| crystal | symmetry | system | theory | remark | result |
|---|---|---|---|---|---|
| cubic Laves phase PuPt2 | - | point defect Al_Pt, 1 out of 16 | r2SCAN | - | substitution energy -1.76 eV |
| Na3AgTe4O14 | C2/m | - | r2SCAN | - | cell volume per atom 12.5 Å³/atom |
| InAsS3 | - | point defect Si_As in a sheet, 1 out of 4 | HSE06 | doubtful | total magnetic moment per cell 0.000 μ_B; maximum local spin moment 0.000 μ_B |
| NbMoAl2 | P4mm | - | r2SCAN+SOC | - | computed energy gap 0.00 eV |
| NiC2N2S2 | C2/m | Pt substituting for Ni, 1 in 4 | r2SCAN+rVV10 | - | total magnetic moment per cell 6 μ_B; maximum local spin moment 1.488 μ_B |
| Sc6IrSb2 | P31m | - | rMS-RPBEl | - | N(E) within ~0.4 eV of E_F 1.038 states/eV per atom |
| Zr2TiN2 | C2/m | (0 1 0) surface plane, 6.9 Å thick | HISS | - | computed energy gap 0.00 eV |
| Zn2SnAs3 | Cc | (0 1 0) surface plane, 6.1 Å thick | PBEsol | - | E_surf 0.75 J/m^2 |
| Rb2GeClI2Br | Immm | - | PBEsol | doubtful: the cell and its end members may not have kept one structure | Rb2GeClBr3–Rb2GeClI3 mixing energy (Immm endmembers as reference) -16.82 meV atom⁻¹ |
| Zr3GeN2 | P6_3/mmc | point defect V_Ge^{×}, 36-atom supercell, referenced to the pure elements | HSE06 | doubtful: it includes the strain energy of another functional's geometry | formation energy 2.54 eV |
| Y2Pt3AlSi4 | P-4m2 | point defect Sc_Y, 1 out of 8 | r2SCAN | - | N(E) within ~0.4 eV of E_F 0.261 states/eV per atom |
| Zr4CSb2As | P-3m1 | - | PBEsol | without LO-TO splitting | highest-frequency Γ mode without LO–TO splitting 461 cm^-1 |
| Mg2PbF6 | P-31m | point defect Mg_i^{×}, 27-atom host supercell | WC | - | computed widest DOS gap near the Fermi level E_F 3.638 eV; computed highest occupied to lowest unoccupied eigenvalue gap 1.070 eV |
| NbCo2Cu | Fm-3m | - | PET-OMat-S (machine-learned potential) | - | E_form -0.04 eV per atom |
| TiPdNi2Ge2 | P4mm | As substituting for Ge (next to 4 Ni, 4 Pd and 1 Ti), 1 in 8 | optB88-vdW | doubtful: it includes the strain energy of another functional's geometry | substitution energy -0.18 eV |
| La4N2O3 | C2/m | (0 1 0) surface plane, 3.7 Å thick | HSE06 | - | electron affinity (EA) 1.26 eV |